First-principles data

We ran DFT-LDA on Ag2 Cd1 Pd4 Zn1 (No. 123) (remark: without LO-TO splitting) and found that its highest optical phonon frequency at Γ is 229 cm^-1.
When a 2D sheet of S1 Se1 Ti1 (+1% uniaxial strain in its plane, at right angles to a shortest lattice vector) is calculated with SevenNet-l3i5 (machine-learned potential) (remark: without LO-TO splitting), the highest optical phonon frequency at Γ is 352 cm^-1.